Simulation summary

PBEsol on r2SCAN geometries gives cadmium diffusion via vacancies in RuTi [Pm3̄m, no. 221] (on the Ti sublattice, in a pair with one Ti vacancy) (remark: the same calculation in r2SCAN missed its lab check; may not be converged with the cell's size; an upper bound) an activation energy of diffusion at a fixed vacancy concentration of 2.93 eV.
transition-state theory on RPBE with r2SCAN+rVV10's prefactor predicts that Bi adatom at a close-packed Ir(100) step (remark: the same calculation in r2SCAN+rVV10 missed its lab check on barriers) has a rate per path of hopping on the terrace (25 °C) of 0.0098 s⁻¹, a rate per path of hopping on the terrace (100 °C) of 7.2 s⁻¹, a rate per path of hopping on the terrace (250 °C) of 13000 s⁻¹ and a rate per path of hopping on the terrace (400 °C) of 850000 s⁻¹.
ωB97M-V//ωB97X-D3(BJ) predicts that the gas-phase dissociation La(NH2)(OEt)2 → La(OEt)2 + NH2 (remark: not checked against measurements) has a bond dissociation energy at 0 K of 3.94 eV.
r2SCAN+rVV10//rev-vdW-DF2 predicts that SiH₃ adsorbate on Rh(111) predosed with 1.3 hfac per square nanometre (1.57 nm² cell, hfac: hexafluoroacetylacetonate) (remark: the same calculation in rev-vdW-DF2 missed its lab check on clean surfaces; the slab's lower magnetic state isn't used) has a formation energy (against SiH4(g) and H2(g)) of -2.76 eV.
rev-vdW-DF2 gives the reaction Ru(C6H6)(chd)* → Ru(chd)* + C6H6* on Al-terminated RuAl(100) precovered with 6.2 CH3 per nm² (1.61 nm² cell, chd: 1,3-cyclohexadiene) a Ru-C distance in the transition state (breaking bond) of 2.84 Å, a magnitude of the transition state's imaginary frequency (rigid slab) of 29 cm-1, a net Bader charge on the adsorbate in the transition state of -1.00 e and a zero-point correction to the forward barrier of -0.04 eV.
HSE06 on r2SCAN geometries predicts that an In atom (bonded to 6 O at 2.14 to 2.28 Å) in amorphous In-Ga-Zn-O (In:Ga:Zn = 3:2:1) (undefected host, quenched structure no. 7) (remark: such values missed their lab check, which had only other elements; a learned potential made the glass) has a quadrupole coupling C_Q of ¹¹⁵In of -140 MHz.
transition-state theory on HSE06-D3(BJ)//r2SCAN+rVV10 with a ωB97M-V cluster correction predicts that the reaction O-H* + AlMe3 → O-AlMe2* + CH4 (first ligand exchange) on 4H-SiC(0001), with one OH on each top Si atom (lateral cell size 0.98 nm²) (remark: r2SCAN+rVV10 missed its lab check on barriers; a lower path may exist; on the hexagonally stacked one of this polytype's two terraces) has a log10 of the rate of crossing the barrier in s⁻¹ (from the gas at 1 Torr, per free site, 100 °C) of 1.3, a log10 of the rate of crossing the barrier in s⁻¹ (from the gas at 1 Torr, per free site, 200 °C) of 0.7, a log10 of the rate of crossing the barrier in s⁻¹ (from the gas at 1 Torr, per free site, 300 °C) of 0.4, a log10 of the rate of crossing the barrier in s⁻¹ (from the gas at 1 Torr, per free site, 400 °C) of 0.1, a log10 of the rate constant of crossing the barrier in s⁻¹ (from the adsorbed state, 100 °C) of 5.0 and a log10 of the rate constant of crossing the barrier in s⁻¹ (from the adsorbed state, 200 °C) of 6.6.
DFT (r2SCAN) predicts that Bi on Y's site in cubic Y2O3 [Ia-3] (on the Y site with 6 O neighbours at a mean 2.28 Å, net spin 0 μB at charge +2 and 1 μB at charge +1) (remark: one charge is never the lowest (negative U); such values missed their lab check) has a relaxation energy (charge +2, from the geometry of charge +1) of 1.11 eV, a Huang Rhys factor (charge +2, from the geometry of charge +1) of 18, an effective phonon energy (charge +2, along the +2/+1 configuration coordinate) of 56 meV, a relaxation energy (charge +1, from the geometry of charge +2) of 1.25 eV, a Huang Rhys factor (charge +1, from the geometry of charge +2) of 22 and an effective phonon energy (charge +1, along the +2/+1 configuration coordinate) of 52 meV.
r2SCAN ΔSCF on r2SCAN+rVV10 geometries gives a surface Ti atom (bonded to 5 N, and to N of the adsorbate; 0.3 Å above the adsorbate-free surface's top heavy atom) beside the adsorbed product of the step SiH3* → SiH2* + H* (earlier: SiH3(NiPr2) dissociates at its bond to NiPr2) on bare (100) face of TiN (surface concentration Γ = 0.86 nm⁻²) (remark: its lab check passed, but had no case like this; its calibration, in a metal, may not carry over; the product may have lower forms) a core-level Ti 2p3/2 binding energy (from the Fermi level, calibrated to one measured line) of 455.32 eV.
hybrid DFT (HSE06) predicts that Al on Si's site next to Zr on Si's site in α-quartz SiO2 [P3221] (charge 0, spin 1/2, about C1 symmetry) (remark: HSE06, which gave the structure, may spread the hole too far) has a net spin on all the Al atoms of -0.01 electrons, a net spin on all the O atoms of 1.02 electrons, a net spin on all the Si atoms of 0.00 electrons and a net spin on all the Zr atoms of 0.00 electrons.
hybrid DFT (HSE06) predicts that the point defect I_Te in ordered Mg₀.₇₅Cd₀.₂₅Te [P4̄3m, no. 215] (ordered alloy) has a distance from the I atom to its nearest neighbour, Mg (charge -1) of 2.78 Å and a displacement of the I atom from the lattice site (charge -1) of 0.58 Å.
DFT (r2SCAN) predicts that the Ca_Al-B_Al complex in wurtzite aluminum nitride (most favourable atomic arrangement for each defect charge) (remark: not checked against measurements) has a relaxation volume (charge -1, Fermi level at the valence band top) of 6.3 Å³, a relaxation volume (charge -1, Fermi level at the conduction band bottom) of -0.4 Å³, a slope of the formation energy with tensile biaxial strain in the (001) plane (charge -1, Fermi level at the valence band top) of -339 meV/%, a slope of the formation energy with tensile strain under uniaxial stress along [100] (charge -1, Fermi level at the valence band top, minimum over orientations) of -168 meV/% and a slope of the formation energy with tensile strain under uniaxial stress along [100] (charge -1, Fermi level at the valence band top, maximum over orientations) of -26 meV/%.
optB88-vdW//rev-vdW-DF2 predicts that the step Al(CH₃)₂Cl₂* → Al(CH₃)Cl₂* + CH₃* on the θ phase of CuAl₂, (101) facet, Al/Cu-terminated (remark: the same calculation in rev-vdW-DF2 missed its lab check; DFT didn't follow the whole path) has an activation barrier from the adsorbed reactant of 0.77 eV.
LAK on r2SCAN geometries gives a Zn atom (bonded to 4 O; 3.60 Å from the defect) at an O vacancy holding one H (charge -1; as H on metal; the missing O was bonded to 3 In and 1 Zn; nearest metals In at 2.0 Å, Zn at 2.4 Å, In at 2.4 Å, In at 2.5 Å and Zn at 2.9 Å) in amorphous In-Ga-Zn-O (In:Ga:Zn = 2:1:3) (remark: such values missed their lab check; a learned potential made the glass; metals trap two of the electrons, and in HSE06 such forms are almost never as stable as charge +1; includes a lasting rearrangement of the glass; the sign means little, as η is near 1) a quadrupole coupling C_Q of ⁶⁷Zn of 18.3 MHz.
DFT (r2SCAN) gives Na-substituted ZnSe (F-43m, 1.56% Na occupancy on the Zn site, 3.4×10²⁰ cm⁻³) (periodic dopant array, charge state q = 0, cell fixed to the undoped r2SCAN lattice, local symmetry -43m) (remark: not checked against measurements) a mean nearest-neighbor distance of Na of 2.662 Å, a displacement of Na from the lattice site of 0.00 Å and a mean nearest-neighbor distance of the replaced atom in the undoped host of 2.454 Å.
hybrid DFT (HSE06) gives the Sn_C-Mg_C complex in cubic diamond (carbon) (charge +1, spin 1/2, about Cs symmetry, nucleus: Mg with 9 C at 1.83 to 2.07 Å and 1 Sn at 2.26 Å, part of the defect, 3.71 Å from the atom with the most spin) a quadrupole coupling eQVzz/h of ²⁵Mg of -8.46 MHz, a field-gradient asymmetry η of 0.81, a net spin on the atom (in its Voronoi cell) of 0.016 electrons, a net s spin on the atom (in its PAW sphere) of -0.001 electrons, a net p spin on the atom (in its PAW sphere) of 0.006 electrons and a net d spin on the atom (in its PAW sphere) of 0.009 electrons.